Crystal & Space group & Functional & Mean density of states in a window of roughly ±0.4 eV centred on E_F [states/eV per atom] & G_H [GPa] & Aggregate Young's modulus Y (VRH) [GPa] & ω_max(Γ) of the simulation cell [cm-1] & Excess enthalpy over a mechanical mixture of P2/m Sc4GeBiTe2 and P2/m Y4GeBiTe2 [meV atom⁻¹] & ν_H \\
\hline
Y2Sc2GeBiTe2 & P2/m & DFT (PBEsol) & 0.347 & 38.56 & 96.73 & 215.1 & 40.40 & 0.254 \\